DFT results

formula, space group, method, remark, result
HfNbB3, Cmcm, r²SCAN, -, density of states at the Fermi energy 0.14 per eV per atom
Sc8CP3S3, R-3m, r²SCAN, -, absolute value of the nuclear quadrupole coupling constant of sulfur 1.33 MHz; max. NQR freq. (S) 0.667 MHz
YbHgF4, P4/mmm, r²SCAN, -, avg. Bader vol. (Yb) 12.5 Å3; avg. Bader vol. (Hg) 22.5 Å3; avg. Bader vol. (F) 13.2 Å3
Na4CoTeO6, P2/c, r2SCAN+U shifted to the HSE06 gap, -, refractive index at 589 nm nearly parallel to a* 1.77; real part of the refractive index for E ∥ b at 589 nm 1.81; refractive index at 589 nm at 7° to the c axis 1.83
RhIr2Sn4, R-3m, r²SCAN, -, average Rh Bader charge -0.62 e; average Ir Bader charge -1.17 e; average Sn Bader charge 0.74 e
Ni7PtAs2, I4/mmm, r²SCAN, -, d ln M/d ln V 5.83; B 186 GPa
CsCr3V2Se8, C2/m, r2SCAN shifted to the HSE06 gap, -, refractive index approximately perpendicular to (001) at a wavelength of 589 nm 2.96; 589 nm refractive index along an indicatrix axis inclined at 5° to a 3.38; real part of the refractive index for E ∥ b at 589 nm 3.63
Ba2GaSbN, P21/m, r2SCAN+rVV10, -, interband part of Im ε(ω) at a photon energy of 0.5 eV 6.6; interband part of Im ε(ω) at a photon energy of 0.75 eV 4.7; interband part of Im ε(ω) at a photon energy of 1 eV 5.4; interband part of Im ε(ω) at a photon energy of 1.25 eV 6.1; interband part of Im ε(ω) at a photon energy of 1.5 eV 4.5; interband part of Im ε(ω) at a photon energy of 2 eV 6.4
Y3CoAl3Ge2, P-62m, r²SCAN, -, Y 4d electron count per atom (filled states) 2.2; centre of gravity of the occupied Y 4d states with respect to the Fermi energy -2.65 eV; Co 3d electron count per atom (filled states) 8.0; centre of gravity of the occupied Co 3d states with respect to the Fermi energy -1.74 eV; Al 3p electron count per atom (filled states) 2.2; centre of gravity of the occupied Al 3p states with respect to the Fermi energy -3.45 eV
KPu2Cl6, P-31m, r2SCAN+rVV10, -, formation enthalpy -2.40 eV atom⁻¹
Lu2Mo3Si4, Pnma, r²SCAN, -, lutetium 5d density of states at the Fermi energy per eV per lutetium atom 0.18; lutetium 4f density of states at the Fermi energy per eV per lutetium atom 0.002; molybdenum 4d density of states at the Fermi energy per eV per molybdenum atom 0.49; silicon 3p density of states at the Fermi energy per eV per silicon atom 0.052
SrSn5Te6, C2/m, r2SCAN+SOC, -, valence-band spin splitting 0.00 meV; valence-band linear Rashba/Dresselhaus spin-splitting coefficient 0.00 eV Å; energy separation of the spin-split conduction bands 0.00 meV; CB spin-splitting coefficient α 0.00 eV Å
CeMn4Al8, I4/mmm, r²SCAN, "metallic, and in good metals electrons carry most of the heat", ratio of bulk modulus to shear modulus 1.12; longitudinal wave speed c_L 6.41 km/s; v_t 4.09 km/s; mean acoustic wave velocity 4.50 km/s; characteristic Debye temperature Θ 533 K; minimum lattice thermal conductivity 1.3 W/(m·K)
KLiNpBr5, C2/c, r2SCAN+rVV10, -, energy above the hull (EAH) 73 meV/atom; cohesive energy per atom 3.71 eV atom⁻¹; density 4.16 g/cm³; formation enthalpy with spin-orbit coupling -1.819 eV atom⁻¹
Sc2ZrGaN, P4/mmm, r²SCAN, -, plasma energy 3.75 eV; rms Fermi velocity ⟨v_F²⟩^(1/2) 4.48 ×10⁵ m/s; λ × ρ_0 15.8 ×10⁻¹⁶ Ω m²; minimum plasma frequency 3.56 eV; max. plasma freq. 4.11 eV; ρλ along the most favorable axis 14.0 ×10⁻¹⁶ Ω m²
Ba4IrAg2, C2/m, r²SCAN, -, density of states at the Fermi energy 0.49 per eV per atom